Simulation summary

LAK run on ordered Hf₀.₅Zr₀.₅C in P4/mmm, no. 123, neutral zirconium-on-hafnium antisite defect (ZrHf), 32-atom cell finished: density of electronic states g(E) within roughly 0.4 eV on either side of the Fermi level = 0.118 states/eV per atom
r2SCAN run on SnSi4C2Ge3 in Cm, neutral Si vacancy (site 3 of 4), 30-atom cell (remark: doubtful: the result may have an error that comes from the set-up or the analysis) finished: average outward displacement of the defect's nearest neighbors = 0.168 angstrom
PBE run on alpha-Mg₃Bi₂(112̄0) slab, 9.3 Å film finished: specific surface energy = 0.46 J/m^2
LDA run on Mg₂ZnSSe₂ in I4̄m2, no. 119, arsenic substituting for zinc (AsZn), 11.1% As (remark: doubtful) finished: cell spin magnetic moment = 0.175 Bohr magnetons, maximum site-projected spin moment = 0.045 Bohr magnetons